DFT results

When vanadium substituting for Ti (site 1 of 2) in O8 Ti3 W1 (space group Cmmm, no. 65) (1 in 6) is calculated with r²SCAN, the D(E) averaged from about 0.4 eV below to about 0.4 eV above EF is 0.344 states/eV per atom, the spin polarization near EF is 57.53 %, the net spin magnetization integrated over the cell is 4.773 Bohr magnetons and the maximum local spin moment is 1.592 Bohr magnetons.

We ran PBE+D3(BJ) on As5 O12 Sb3 (space group P1, no. 1) (remark: doubtful) and found that its lattice parameter b is 5.539 Å.

When a sheet of PbI2 (space group P63mc) (3 layers) is calculated with PET-MAD-S 1.6+D3(BJ) (machine-learned potential), the energy of cleavage is 0.19 J/m^2.

When Ag(Zn) (site 1 of 3) in Cd1 Mg2 O6 Zn3 (space group P3m1, no. 156) (1 in 9) is calculated with PBEsol (remark: doubtful), the net spin magnetization integrated over the cell is 0.406 Bohr magnetons and the maximum local spin moment is 0.113 Bohr magnetons.